DFT results

Q: What does r2SCAN+D3(BJ) give for LaSe$_{2}$Cl$_{2}$ (C2/m, monoclinic)?
A: The formation energy is -1.8 eV per atom.

Q: What does r2SCAN meta-GGA give for ZnTa$_{3}$B$_{8}$ (P6/mmm, hexagonal) (cell parameters taken from MgTa$_{3}$B$_{8}$)?
A: The mean distance to the nearest neighbour is 1.995 Å and the mean distance from the Zn site to its 12 nearest neighbours is 2.523 Å.

Q: What does PET-OMAD-S (machine-learned potential) give for CaCdO2 (R-3m)?
A: The lowest optical phonon at the zone centre (negative if imaginary) is 132.0 cm⁻¹, the mean lattice thermal conductivity at 300 K is 6.947 W/(m K), the lattice thermal conductivity across the c axis at 300 K is 7.486 W/(m K), the lattice thermal conductivity along the c axis at 300 K is 5.867 W/(m K) and the mean lattice thermal conductivity at 300 K with a single isotope of each element is 7.053 W/(m K).

Q: What does DFT-LDA give for TaNb$_{3}$W$_{2}$Mo$_{2}$ (I4mm, tetragonal)?
A: The density of states within about 0.4 eV of the Fermi level is 0.696 states/eV per atom.

Task: estimate the PET-OMAD-S (machine-learned potential) result for MgO (P4$_{2}$/mnm, tetragonal) (-1% uniaxial deformation along [110]).
Answer: energy relative to the unstrained cell 0.493 meV/atom and uniaxial stress, positive in tension -1.229 GPa

Task: estimate the BLYP result for AlAsO$_{4}$ (F$\bar{4}$3m, cubic) (remark: doubtful).
Answer: hole mass (harmonic mean over directions) 1.854 m_e

Q: What does DFT (PBEsol) give for Pd$_{2}$Co$_{3}$In$_{3}$ (P$\bar{6}$2m, hexagonal)?
A: The volume is 16 Å³ per atom.

Q: What does r2SCAN meta-GGA give for TiPd2 (I4/mmm) (-3% uniaxial strain along [001], other dimensions held)?
A: The density of states within about 0.2 eV of the Fermi level is 0.629 states/eV per atom, the mean Fermi velocity is 3.367 10⁵ m/s, the energy relative to the unstrained cell is 11.16 meV/atom and the uniaxial stress, positive in tension is -8.324 GPa.

Task: estimate the evGW0@r2SCAN result for SrCd$_{2}$F$_{6}$ (P$\bar{3}$1m, trigonal).
Answer: calculated smallest direct gap 8.289 eV

Task: estimate the r2SCAN-L result for NiPtSb$_{2}$ (P$\bar{3}$m1, trigonal).
Answer: density of states within about 0.2 eV of the Fermi level 0.561 states/eV per atom and mean Fermi velocity 6.176 10⁵ m/s

Task: estimate the DFT (PBEsol) result for Ca$_{4}$Al$_{3}$GaAs$_{4}$O$_{4}$ (P1, triclinic).
Answer: static dielectric constant 14

Task: estimate the r2SCAN meta-GGA result for Cd$_{2}$Hg$_{2}$ZnSe$_{5}$ (Cm, monoclinic) (-0.75% biaxial strain parallel to (001)).
Answer: volume 28 Å³ per atom

Q: What does DFT (PBEsol) give for LaPtSb (P3m1, trigonal)?
A: The lowest optical phonon at the zone centre (negative if imaginary) is 46.75 cm⁻¹, the resistivity from phonons at 300 K (in the basal plane) is 46.40 μΩ cm, the resistivity from phonons at 300 K (along c) is 43.66 μΩ cm, the electron-phonon coupling constant λ is 0.298 and the electrons' mean free path at 300 K is 7.300 nm.

Task: estimate the DFT (PBEsol) result for wurtzite BeSe ([1$\bar{1}$00]–[11$\bar{2}$0] shear strain: +3%).
Answer: energy relative to the unstrained cell 2.545 meV/atom and shear stress 1.606 GPa

Q: What does HSE06 hybrid DFT give for MnCo$_{2}$Sn$_{3}$ (Cmmm, orthorhombic) (remark: doubtful: it relaxed to a cell whose proportions differ from the given one's by over 8%)?
A: The volume is 20 Å³ per atom.

Q: What does DFT (PBEsol) give for ZnCd$_{2}$S$_{2}$Se (P1, triclinic)?
A: The lowest optical phonon at the zone centre (negative if imaginary) is 25.35 cm⁻¹.